When Mn₃SnC [Pm3̄m, cubic] is calculated with GGA-PBEsol, the atomic volume is 11.4 Å3/atom.
When LaYCo₄P₄ [C2/m, monoclinic] (FM) is calculated with r2SCAN+rVV10, the net magnetization is 0.34 μB/atom.